- ligand-exchange pathway from RhCl(CO)2 + AlI3 to RhI(CO)2 + AlClI2 in the gas phase: r2SCAN-D4//ωB97X-D3(BJ) (remark: not checked against measurements) enthalpy of reaction at 298 K -39.4 kJ mol⁻¹
- the gas-phase reaction RuF5 → RuF4 + F: ωB97M(2)//PBE0-D3(BJ) (remark: not checked against measurements) reaction enthalpy at 298 K 257.2 kJ mol⁻¹
- gas-phase reaction Zn(Me-amd)2 + H2O → Zn(OH)(Me-amd) + HMe-amd, Me-amd: N,N'-dimethylacetamidinato: PBE0-D3(BJ) (remark: not checked against measurements) reaction enthalpy at 298 K 38.3 kJ mol⁻¹, reaction entropy at 298 K and 1 bar 34 J/(mol K)
- gas-phase reaction Zn(C2H5)(acac) → Zn(C2H5)(CH3) + CH3C(O)CHCO, acac: acetylacetonate: RPBE//PBE0-D3(BJ) (remark: not checked against measurements) reaction enthalpy at 298 K 154.3 kJ mol⁻¹
- gas-phase reaction La(NEtMe)3 + NH3 → La(NH2)(NEtMe)2 + HNEtMe: r2SCAN-D4//PBE0-D3(BJ) (remark: not checked against measurements) reaction enthalpy at 298 K 3.5 kJ mol⁻¹
- the gas-phase reaction RhCl(CO)2 + SiH4 → RhH(CO)2 + SiH3Cl: PBE0-D3(BJ) (remark: not checked against measurements) reaction enthalpy at 298 K 5.2 kJ mol⁻¹, reaction entropy at 298 K and 1 bar 20 J/(mol K)
- reaction of SiHCl3 with HCl to form SiCl4 and H2 in the gas phase: r2SCAN-D4//ωB97X-D3(BJ) enthalpy of reaction at 298 K -80.9 kJ mol⁻¹
- gas-phase ligand exchange Rh(hfac)(CO)2 + Al(CH3)3 → Rh(CH3)(CO)2 + Al(hfac)(CH3)2, hfac: hexafluoroacetylacetonate: PBE0-D3(BJ)//ωB97X-D3(BJ) (remark: not checked against measurements) enthalpy of reaction at 298 K -36.3 kJ mol⁻¹
- the gas-phase oxidative addition Ru(chd)(CO)2 + NH3 → RuH(NH2)(chd)(CO)2, chd: 1,3-cyclohexadiene: PBE0-D3(BJ)//ωB97X-D3(BJ) (remark: the same calculation in ωB97M-V missed its lab check on transition metals' reaction enthalpies) enthalpy of reaction at 298 K 23.1 kJ mol⁻¹
- gas-phase protolysis ScCp3 + HCOOH → Sc(HCOO)Cp2 + CpH: PW6B95-D3(BJ)//ωB97X-D3(BJ) (remark: the same calculation in ωB97M-V missed its lab check on transition metals' reaction enthalpies) enthalpy of reaction at 298 K -112.7 kJ mol⁻¹
- gas-phase oxidative addition Ru(CH3)Cp(CO) + Si2H6 → Ru(SiH3)2(CH3)Cp(CO): r2SCAN-D4//ωB97X-D3(BJ) (remark: the same calculation in ωB97M-V missed its lab check on transition metals' reaction enthalpies) enthalpy of reaction at 298 K -183.2 kJ mol⁻¹
- gas-phase reaction InMe2(nBu) → InHMe2 + C4H8, C4H8: 1-butene: r2SCAN-D4//PBE0-D3(BJ) (remark: not checked against measurements) reaction enthalpy at 298 K 94.6 kJ mol⁻¹
- gas-phase reaction VMe4 + NH3 → VMe3(NH2) + CH4: PBE0-D3(BJ) (remark: not checked against measurements) reaction enthalpy at 298 K -110.4 kJ mol⁻¹, reaction entropy at 298 K and 1 bar -3 J/(mol K)
- gas-phase reaction Te(NEt2)2 → TeH(NEt2) + EtN=CHMe: ωB97M-V//PBE0-D3(BJ) (remark: not checked against measurements) reaction enthalpy at 298 K 46.5 kJ mol⁻¹, G(products) − G(reactants) at 298 K and 1 bar -13 kJ mol⁻¹, G(products) − G(reactants) at 500 K and 1 bar -56 kJ mol⁻¹, G(products) − G(reactants) at 700 K and 1 bar -100 kJ mol⁻¹
- the gas-phase reaction AsEt3 → AsHEt2 + C2H4: ωB97M-V//PBE0-D3(BJ) (remark: not checked against measurements) reaction enthalpy at 298 K 109.3 kJ mol⁻¹, G(products) − G(reactants) at 298 K and 1 bar 61 kJ mol⁻¹, G(products) − G(reactants) at 500 K and 1 bar 27 kJ mol⁻¹, G(products) − G(reactants) at 700 K and 1 bar -7 kJ mol⁻¹
- gas-phase reaction HfCl3(StBu) → HfCl3(SH) + Me2C=CH2: ωB97M-V//PBE0-D3(BJ) (remark: not checked against measurements) reaction enthalpy at 298 K 76.4 kJ mol⁻¹, G(products) − G(reactants) at 298 K and 1 bar 19 kJ mol⁻¹, G(products) − G(reactants) at 500 K and 1 bar -22 kJ mol⁻¹, G(products) − G(reactants) at 700 K and 1 bar -63 kJ mol⁻¹